Formula  Space group  System  Method  Remark  Lowest plasmon excitation energy (polarization-averaged or polarized along the best-conducting direction) [eV]
CuGa2Te4  I-42m  -  r²SCAN+rVV10, for the best-conducting or the mean polarisation  above a zero of ε1 at 1.28 eV that is too damped to count  15.90
Nb2Si  I4/mcm  -  r²SCAN, for the best-conducting or the mean polarisation  above a zero of ε1 at 1.54 eV that is too damped to count  20.59
HoRuGa3  Pm-3m, no. 221  -  r²SCAN, for the best-conducting or the mean polarisation  above a zero of ε1 at 0.94 eV that is too damped to count  16.91
Sr2TaNb4O9  P4/mmm  -  r²SCAN, for the best-conducting or the mean polarisation  above a zero of ε1 at 0.87 eV that is too damped to count  2.52
Cr3SiB4  Pmmm, no. 47  wavelength: 633, thickness: 10  PBEsol, for the best-conducting or the mean polarisation  above a zero of ε1 at 0.65 eV that is too damped to count  12.78
Ta4Tc  I4/m, no. 87  -  r²SCAN, for the best-conducting or the mean polarisation  above a zero of ε1 at 2.07 eV that is too damped to count  9.81
Sb3SiSe6  R3, no. 146  -  r²SCAN, for the best-conducting or the mean polarisation  above a zero of ε1 at 0.44 eV that is too damped to count  17.61
ZrCoSi  Pnma, no. 62  -  r²SCAN, for the best-conducting or the mean polarisation  above a zero of ε1 at 0.25 eV that is too damped to count  18.79
Heusler Co2FeGa  -  -  r²SCAN, for the best-conducting or the mean polarisation  -  1.14
CaAu8Bi3  R3m  -  r²SCAN+rVV10, for the best-conducting or the mean polarisation  above a zero of ε1 at 0.23 eV that is too damped to count  11.42
CrB-type ScSi  -  wavelength: 250, thickness: 10  PBEsol, for the best-conducting or the mean polarisation  above a zero of ε1 at 1.42 eV that is too damped to count  15.90
Mg3Au2Zn  Cmmm, no. 65  -  r²SCAN, for the best-conducting or the mean polarisation  -  8.93